DFT results

- 2H-molybdenum(IV) selenide, ruthenium replacing molybdenum, 1 in 8: r2SCAN+D3(BJ) net spin magnetic moment per cell 2 μB, largest on-site spin moment 0.693 μB
- (11-20)-oriented RbFeO6I surface (space group P312, no. 149), 5.0 Å film: PBEsol+DMFT calculated energy gap 1.49 eV
- β-wolfram, substitutional palladium atom (12-fold site), 1 in 32: PBEsol+DMFT highest long-lived on-site d-electron moment in the paramagnetic (PM) phase 0.024 μB, largest instantaneous d-electron local moment 0.888 μB
- RhNi3Ag2 (space group P1, no. 1): r2SCAN (remark: doubtful) average volume per atom 13.5 Å³ per atom
- MoO2Cl2 (space group Cc), sheet, 2 layers: r2SCAN+rVV10 EA 5.92 eV
- Cu2CdGeS2Te2 (space group P1, no. 1): HSE06 strong-absorption onset (α = 10 μm⁻¹) 1.953 eV, reflectivity R(λ = 589 nm) 33.66 %, real refractive index (589 nm) 3.628, 589 nm extinction coefficient 0.675, real refractive index (193 nm) 2.087, 193 nm extinction coefficient 1.907
- TaWS4 (space group Pmmn), neutral S vacancy (next to 2 Ta and 1 W), 24-atom cell: rev-vdW-DF2 D(E) averaged from about 0.4 eV below to about 0.4 eV above E_F 0.400 states/eV per atom
- NbMo3S2Se6 (space group P-6m2): HISS D(E) averaged from about 0.4 eV below to about 0.4 eV above E_F 0.147 states/eV per atom
- Fr2AgBiI6 (space group Fm-3m), Pb substituting for Bi, 1 in 4: MS-B86bl calculated energy gap between occupied and unoccupied states 0.000 eV
- (1 0 0)-oriented Y2Sc2AlN5 surface (space group C2/m, no. 12), 4.7 Å film: HSE12s calculated energy gap 0.00 eV
- digallium tetrabromide, (001) film, about 10 Å thick, with I for the outermost Br: r2SCAN+rVV10 IP 6.51 eV
- ZrTiTe4 (space group P2/m, no. 10), copper replacing titanium, 1 in 4: LDA (remark: doubtful: it includes the strain energy of another functional's geometry) substitution energy E_sub 3.16 eV
- In2Al2N3P (space group Pm, no. 6), neutral phosphorus vacancy (next to 2 Al and 2 In), 32-atom cell, from the pure elements: PBEsol E_f 0.70 eV
- La4CoTe2 (space group I4/mmm), (100) surface, 4.8 Å film: PBEsol D(E) averaged from about 0.2 eV below to about 0.2 eV above E_F 1.334 states/eV per atom
- AlB2-type ZrB2 (space group P6/mmm), S substituting for B, 1 in 16: HSE06 D(E) averaged from about 0.4 eV below to about 0.4 eV above E_F 0.224 states/eV per atom
- titanium orthosilicate (space group F-43m, no. 216), vanadium replacing silicon, 1 in 4: r2SCAN (remark: doubtful) substitution energy E_sub 1.92 eV